DFT results

AuNiIr4 [P4/mmm, tetragonal] was studied in HISS, where its min. optical phonon freq. at Γ (imag. as negative) equals 61.83 cm⁻¹.